First-principles data

amorphous Hf2Si2O5N2, reaction Hf-O + HBr → Hf-Br + H-O of one molecule with one Hf-O bond, at one 2.05 Å bond picked for a low transition state, with the attacked Hf bonded to 4 O and 1 N, and the leaving O to 1 Si and 1 Hf at an angle of 139° to the bond
functional: PBE0-D3(BJ) on r2SCAN+rVV10 geometries
remark: the same calculation in r2SCAN+rVV10 missed its lab check on reaction energies; a learned potential made the glass; other bonds change too; the search is unsure in glasses with a metal; the molecule splits at another bond first; the attacked bond doesn't fully break
ΔrE relative to the infinitely separated molecule and glass, negative if exoergic: -1.32 eV

single chromium adatom on the clean (100) surface of silicon with a p(2×2) buckled-dimer reconstruction
functional: rev-vdW-DF2
remark: the same calculation in r2SCAN+rVV10 missed its lab check on metal adatoms; the adatom is metastable, as it's lower once it enters or rearranges the surface
adsorption energy relative to the free atom (negative = bound): -2.828 eV

wurtzite GaN in P63mc, pair made of a Ga-site vacancy and Ga-site In (VGa–InGa), charge 0, spin 3/2, about Cs symmetry, nucleus: Ga with 4 N at 1.92 to 1.95 Å, 5.2 Å from the atom with the most spin, mean of 2 alike
functional: DD-PBE0 on HSE06 geometries
remark: the isotropic part lacks core polarization
isotropic hyperfine parameter a(⁶⁹Ga): -31.1 MHz
axial hyperfine coupling constant b of ⁶⁹Ga (with A∥ = a + 2b): 0.24 MHz

reaction EtCpH* → (EtCp)* + H* on Al/Ru-terminated RuAl(110), EtCpH: 1-ethylcyclopentadiene
functional: r2SCAN+rVV10//rev-vdW-DF2
remark: the same calculation in rev-vdW-DF2 missed its lab check; the slab's lower magnetic state isn't used
barrier height from the adsorbed reactant to the transition state: 0.26 eV
energy of the activated complex relative to the reactant in the gas phase: -2.12 eV

a-InGaZnO (In:Ga:Zn = 2:1:2), In atom (bonded to 5 O; 2.79 Å from the defect) at interstitial H (charge -1; as a hydroxyl; nearest metals Zn at 2.5 Å, In at 2.7 Å, In at 2.8 Å, In at 3.0 Å and Zn at 3.1 Å)
functional: HSE06 on r2SCAN geometries
remark: such values missed their lab check, which had only other elements; a learned potential made the glass; metals trap two of the electrons, and in HSE06 such forms are almost never as stable as charge +1; includes a lasting rearrangement of the glass
C_Q (e²qQ/h) of ¹¹⁵In: 301 MHz

tetragonal GeO2, Mg interstitial (Mg_i), charge state +2, free-carrier scattering neglected, defect concentration 1 × 10²⁰ cm⁻³, directionally averaged
functional: HSE06 (partly with r2SCAN force constants) + T-matrix and Boltzmann transport
remark: the same calculation in r2SCAN missed its lab check on dopants that give free carriers; the defect's scattering is probably a little low
lattice thermal conductivity reduction at 300 K: 36 %
excess thermal resistivity at 300 K: 11 m K/kW

rutile SnO2 in P42/mnm, In on Sn's site, charge 0, spin 1/2, about Cs symmetry, nucleus: In with 6 O at 2.09 to 2.29 Å, part of the defect, 2.29 Å from the atom with the most spin
functional: r2SCAN on HSE06 geometries
CQ(¹¹⁵In): 139 MHz
local spin population from Voronoi analysis: -0.005 electrons

ZnInGaO4 in R3m, In-site Pb (PbIn), modeled as ordered, 1 x 10^20 defects per cm^3 of charge +1, ignoring phonon scattering by free carriers, mean over all directions
functional: HSE06 (partly with r2SCAN force constants) + T-matrix and Boltzmann transport
remark: the same calculation in r2SCAN missed its lab check on dopants that give free carriers; the defect's scattering is probably a little low; the real, disordered material conducts heat much less well
lattice thermal conductivity (LTC) at T = 200 K: 35.3 W/(m K)
lattice thermal conductivity (LTC) at T = 400 K: 15.6 W/(m K)
lattice thermal conductivity (LTC) at T = 600 K: 10.0 W/(m K)

a-InGaZnO (In:Ga:Zn = 1:1:4), O atom (bonded to 2 Ga and 2 Zn at 1.84 to 2.25 Å), pristine, quenched model 6
functional: LAK on r2SCAN geometries
remark: such values missed their lab check; a learned potential made the glass
nuclear quadrupole coupling constant C_Q of ¹⁷O: -3.74 MHz

single adatom of Co on Ru(0001) with one quarter of its top-layer sites taken by Pt
functional: r2SCAN+rVV10
remark: the added element's arrangement is assumed
nearest-neighbor Ru distance at the saddle point of the minimum-barrier hop: 2.36 angstrom
perpendicular height at the transition state for the most favourable hop, referenced to the clean surface's highest atom: 1.88 angstrom
Bader charge at the saddle point for the most favorable hop: 0.36 e
abs(μ_spin) on the adatom (Hirshfeld, easiest-hop saddle): 2.27 μB

amorphous SiBCN with 8% H (modelled as Si28B24N54C8H10), reaction Si-N + CH3OH → Si-OCH3 + H-N of one molecule with one Si-N bond, at one 1.77 Å bond picked for a low transition state, with the attacked Si bonded to 3 N and 1 C, and the leaving N to 1 H, 1 B and 1 Si at angles of 108° and 146° to the bond
functional: r2SCAN on r2SCAN+rVV10 geometries
remark: not checked against measurements; the glass is a bond-switching model; other bonds change too; this glass's gap and easiest reactions may be those of defects
insertion energy of the intact molecule from the gas phase to a site beside the bond in the empty glass: 0.15 eV

w-AlN, pair made of Al-site Sc and Al-site Ca (ScAl–CaAl), charge +1, spin 1, about Cs symmetry, nucleus: Sc with 4 N at 2.02 to 2.08 Å, part of the defect, 4.7 Å from the atom with the most spin
functional: HSE06 hybrid DFT
local spin population from Voronoi analysis: 0.000 electrons

amorphous oxide of In and Zn in the atomic ratio 2:1, undefected
functional: r2SCAN meta-GGA
remark: such values missed their lab check, which had only other elements; a learned potential made the glass
¹¹⁵In C_Q magnitude averaged over sites and over 8 quenched models: 197 MHz
smallest site-averaged ¹¹⁵In C_Q magnitude among 8 quenched models: 184 MHz
mean absolute ¹¹⁵In quadrupolar coupling constant C_Q (maximum of 8 quenched samples): 221 MHz
1σ spread in mean magnitude of C_Q for ¹¹⁵In between 8 independently quenched samples: 12 MHz

wurtzite InN in P63mc, In-site Nb (NbIn)
functional: r2SCAN with HSE06 band edges + a hydrogenic model with r2SCAN's band mass
remark: an unsure finite-size correction; less sure for a partly filled d or f shell; this method missed its lab check
(+2/+1) defect level above the top of the valence band: 0.66 eV
(+2/+1) defect level below the bottom of the conduction band: 0.02 eV
(+1/0) defect level above the top of the valence band: 0.67 eV
(+1/0) defect level below the bottom of the conduction band: 0.01 eV

adsorbate-free Ge(100) with tilted dimers in a p(2×2) arrangement, band of the symmetric C-H stretch of CH3 bonded to N (one mode per cell) at the reacting site after the step SiMe3(NMe2) → SiMe3* + NMe2*, 1.3 nm² surface cell
functional: rev-vdW-DF2
remark: the product may have lower forms
average length of the stretching bonds: 1.113 angstrom

a-InGaZnO (In:Ga:Zn = 2:1:3), O atom (bonded to 1 In, 1 Ga and 1 Zn; 3.53 Å from the defect) at an O vacancy (charge +2; the missing O was bonded to 3 In and 1 Zn; nearest metals In at 2.1 Å, In at 2.4 Å, In at 2.7 Å, Zn at 2.8 Å and Zn at 3.4 Å)
functional: LAK on r2SCAN geometries
remark: such values missed their lab check; a learned potential made the glass; includes a lasting rearrangement of the glass; the sign means little, as η is near 1
nuclear quadrupole coupling constant C_Q of ¹⁷O: -4.91 MHz

amorphous In-Ga oxide (In:Ga = 2:1), O atom (bonded to 2 In and 1 Ga; to 2 In and 2 Ga without the defect; 3.29 Å from the defect) at interstitial H (charge -1; as a hydroxyl; nearest metals Ga at 2.4 Å, In at 2.7 Å, In at 2.8 Å, Ga at 2.8 Å and In at 3.0 Å)
functional: LAK on r2SCAN geometries
remark: such values missed their lab check; a learned potential made the glass; it may ionize in a larger cell; metals trap two of the electrons, and in HSE06 such forms are almost never as stable as charge +1
nuclear quadrupole coupling constant C_Q of ¹⁷O: 5.79 MHz

F on S's site in free-standing monolayer MoS2 (2H) under 2% biaxial compression
functional: rev-vdW-DF2
remark: a lower bound, as the guest's own compounds aren't counted; not checked against measurements
neutral dopant formation energy in Mo-rich conditions with F2(g) as the F reference: -1.83 eV
neutral dopant formation energy in S-rich conditions with F2(g) as the F reference: -0.51 eV

pair of neutral Lu and Ta atoms in vacuum, lowest-energy spin-unrestricted solution found
functional: scalar-relativistic Hartree-Fock
remark: unlike r2SCAN's
number of unpaired electrons (nα − nβ) at r = 2 Å: 6
number of unpaired electrons (nα − nβ) at r = 2.2 Å: 6

N-vacancy defect near the interface of pseudomorphically strained Al0.5Ga0.5N on GaN(0001), 4.1 Å from interface 2 toward the Al0.5Ga0.5N interior, N-face ((000-1)) GaN abutting Al0.5Ga0.5N, neighbour shell 2 Al + 2 Ga
functional: HISS
remark: one site in one model; a metastable level in HSE06; the same calculation in HSE06 missed its lab check
Fermi level position above the GaN VBM where the stable charge state changes between +3 and +2: 0.81 eV
Fermi level position above the GaN VBM where the stable charge state changes between +2 and +1: 0.77 eV

monoclinic HfO2 in P21/c, Sc on Hf's site next to Ta on Hf's site, charge -1, spin 1/2, about C1 symmetry, nucleus: Hf with 7 O at 2.01 to 2.27 Å, 4.01 Å from the atom with the most spin
functional: HSE06 hybrid DFT
local spin population from Voronoi analysis: 0.003 electrons
d-orbital spin population in the atom's PAW sphere: 0.003 electrons

W in Pm-3n, A15 phase, pure shear stress on the (001) plane in the [110] direction
functional: r2SCAN meta-GGA
frequency of the softest non-translational phonon mode in a small supercell under 17.5% shear strain (negative values denote imaginary modes): 2.50 THz
frequency of the softest non-translational phonon mode in a small supercell under 24.5% shear strain (negative values denote imaginary modes): 1.14 THz

atomic boron on Rh(110), B coverage 1.6 atoms/nm², lowest-energy site
functional: rev-vdW-DF2
height of B relative to the top atomic plane of the clean surface: 0.35 angstrom
nearest B–Rh separation: 1.99 angstrom
Bader charge of the boron atom: 0.31 e

the reaction Ni(cyclo[CCHCHCHCH])(CH2CHCH2)* → Ni(CH2CHCH2)* + cyclo[CCHCHCHCH]* on Al/Ni-terminated NiAl(110)
functional: harmonic transition-state theory on rev-vdW-DF2
remark: this method missed its lab check on barriers; an adsorbate's ring lies on the surface, and has nearly left its metal
log10 of the forward rate constant in s⁻¹ at 200 °C: 6.2
log10 of the forward rate constant in s⁻¹ at 300 °C: 7.5
log10 of the forward rate constant in s⁻¹ at 400 °C: 8.4

β-Si3N4 in P63/m, Si-site Rh (RhSi), charge -2, spin 3/2, about Cs symmetry, nucleus: N with 2 Si at 1.64 to 1.65 Å and 1 Rh at 2.00 Å, 2.0 Å from the atom with the most spin
functional: HSE06 hybrid DFT
¹⁴N principal hyperfine coupling constant (smallest in magnitude): 4.64 MHz
nitrogen-14 hyperfine interaction tensor eigenvalue with the middle absolute value: 7.41 MHz
largest-magnitude principal component of the nitrogen-14 hyperfine interaction: 9.92 MHz
core spin-polarisation contribution to the ¹⁴N Fermi contact term: -2.42 MHz

α-cristobalite SiO2(101) with 4.9 single silanols per nm², C atom (in C6H19HfInN3O2; bonded to 3 H and N; 1.3 Å above the adsorbate-free surface's top heavy atom) of the adsorbed product of the step In-O-H* + Hf(NMe2)4 → In-O-Hf(NMe2)3* + HNMe2 (earlier: InMe3 binds at O-H and loses Me as CH4, then H2O replaces the grafted group's Me with OH, releasing CH4 (twice)), coverage 0.61 per nm²
functional: HSE06 ΔSCF on r2SCAN+rVV10 geometries
remark: not checked against measurements; the product may have lower forms
C 1s binding-energy shift relative to gas-phase Hf(NMe2)4 (C bonded to 3 H and N), averaged over 8 atoms of this kind: -0.02 eV

Te-doped GaSb (F-43m, 5.5×10²⁰ cm⁻³, 3.12% of Sb sites substituted), without spin-orbit coupling, r2SCAN+rVV10 cell size and shape kept as before doping, periodically spaced neutral dopants
functional: r2SCAN meta-GGA
remark: the same calculation in HSE06 missed its lab check
theoretical ΔEg (undoped host, same electron density, jellium background): 0.000 eV

reaction Pt(CH3)2(CO)2* → Pt(CH3)(CO)2* + CH3* on Si-terminated PtSi(011) (axes b < a < c) precovered with 17.7 Pt per nm², supercell area of 1.58 nm²
functional: harmonic transition-state theory on RPBE//rev-vdW-DF2
remark: may be too fast, as any rise to the separated fragments isn't counted
log10 of the reaction probability per gas-surface collision at 300 °C: -3.9

aqueous conversion of [TiO(C5H7O2)2(H2O)] (distorted octahedral, singlet, ligand bound by 4 carbonyl O) to [TiO(C5H7O2)2] (square pyramidal, singlet, ligand bound by 4 carbonyl O), balanced by liquid water; ligand, in any protonation state: acetylacetonate
functional: LC-ωPBE-D3(BJ)/SMD//B3LYP-D4 with no outer waters
remark: not checked against measurements
standard Gibbs energy change at 25 °C: -6.4 kJ mol⁻¹

elementary step *CH3OH → *CH2OH + *H over Sc/Si-terminated ScSi(010) (lattice parameters ordered c < a < b)
functional: RPBE//rev-vdW-DF2
barrier height from the adsorbed reactant to the transition state: 1.38 eV
energy of the activated complex relative to the reactant in the gas phase: 0.90 eV

hydroxylated anatase TiO2(001) surface (4.7 terminal OH/nm²), surface Ti atom (bonded to 5 O, and to Br of the adsorbate; 1.6 Å below the adsorbate-free surface's top heavy atom; one of 4 alike) beside intact adsorbed HfBr4, 0.78 nm⁻² coverage
functional: r2SCAN ΔSCF on r2SCAN+rVV10 geometries
remark: its lab check passed, but had no case like this; the real surface's full reconstruction is left out; less sure, as electrons probably drifted into a level that the hole pulls down; less sure for a transition metal in a compound
Ti 2p3/2 relative binding energy (substrate line set to zero): -0.50 eV
Ti 2p3/2 final-state shift vs. the substrate line: 0.01 eV

the gas-phase ligand exchange IrCl(CO)3 + SiH2Cl2 → IrH(CO)3 + SiHCl3
functional: CCSD(T)//ωB97X-D3(BJ)
remark: not checked against measurements
ΔH_rxn at 298 K: -20.4 kJ mol⁻¹